DFT results

KGaSb₄ [Pnma, No. 62]; HSE06 hybrid DFT; computed direct gap E_g^dir 0.80 eV; computed E_g^SOC 0.70 eV
AgHg₂GaS₄ [I4̄2m, No. 121]; HSE06 hybrid DFT; computed direct gap E_g^dir 1.19 eV; density 6.16 g cm⁻³; E_hull (compound itself excluded from the hull) 2 meV per atom
ordered GaSb₀.₇₅As₀.₂₅ [I4̄2m, No. 121]; r²SCAN+rVV10; computed direct gap E_g^dir 0.51 eV; computed E_g^SOC 0.32 eV [experiment: GaSb0.75As0.25 (alloy, F-43m): band gap = 0.68 eV (polycrystal, 300 K, optical)]
Li₂TaN₂F [Pmmn, No. 59]; HSE06 hybrid DFT; computed direct gap E_g^dir 2.77 eV
Na₆ZnO₄ [P6₃mc, No. 186]; HSE06 hybrid DFT; computed direct gap E_g^dir 3.15 eV; density 3.09 g cm⁻³; E_hull (compound itself excluded from the hull) 0 meV per atom
ordered AgGaTe₁.₅Se₀.₅ [C2, No. 5]; HSEsol; computed direct gap E_g^dir 1.21 eV; computed E_g^SOC 1.03 eV; density 6.01 g cm⁻³; E_hull (compound itself excluded from the hull) 9 meV per atom
CaAl₂As₂ [R3̄m, No. 166]; HSE06 hybrid DFT; computed direct gap E_g^dir 1.60 eV
spinel cadmium dichromium tetraoxide [Fd3̄m, No. 227]; HSE06 hybrid DFT; computed direct gap E_g^dir 4.18 eV